First-principles data

[PBE+D3(BJ)] TaS2, sheet, two layers, parallel, S over a deeper S: mean density of states in a window of roughly ±0.2 eV centred on EF = 0.488 states/eV per atom, bilayer binding energy = 0.558 J m⁻²